DFT results

Formula & Space group & System & Functional & Remark & Result \\
\hline
tetragonal perovskite NbKO$_{3}$ & - & uniaxial [001] strain of +2%, laterally clamped & DD-r2SCANH & - & calculated band gap 3.6 eV \\
InNi$_{4}$Sc & F$\bar{4}$3m & - & HSE & - & calculated band gap 0.0 eV \\
Au$_{2}$GeS$_{3}$ & Cmc2$_{1}$ & - & DD-RSH-CAM & - & calculated smallest direct gap 2.817 eV \\
Mo$_{2}$WS$_{5}$Te & P3m1 & - & HSE06+D3(BJ) & - & mean electron effective mass 0.53 electron masses \\
Hg$_{2}$Cd$_{3}$MgS$_{6}$ & P3m1 & - & PET-OMAD-S (machine-learned potential) & - & formation energy -0.6 eV per atom \\
Nb$_{2}$HfSrO$_{8}$ & P$\bar{3}$m1 & - & r²SCAN & - & density 4.729 g/cm³; mean distance to the nearest neighbour 1.918 Å; lattice constant a 5.878 Å; lattice constant c 6.805 Å; mean distance from the Nb site to its 4 nearest neighbours 1.848 Å \\
AlInSb$_{2}$ & P3m1 & - & r²SCAN & - & volume 32 Å³ per atom \\
RhV & Cmmm & - & GGA-PBEsol & - & electron-phonon coupling constant λ 0.307; electrons' mean free path at 300 K 6.769 nm \\
AuNaTe & F$\bar{4}$3m & - & AM05 & without LO-TO splitting & highest zone-center phonon frequency 202 cm⁻¹ \\
PbMgSSe & P$\bar{6}$m2 & - & LDA & - & bulk modulus 66 GPa \\
NiRh$_{2}$Co & I$\bar{4}$m2 & at the lattice parameters of CoRh$_{2}$Pt & r²SCAN & - & calculated band gap 0.0 eV \\
SnYRbBr$_{6}$ & P312 & - & MACE-MPA-0 (machine-learned potential) & - & bulk modulus 10 GPa \\